Simulation summary

crystal; space group; theory; mh (∥ ab) [m_0]; c-axis hole effective mass [m_0]
RhCaBa3O6; R-3c, No. 167; r2SCAN meta-GGA; 5.8; 3.0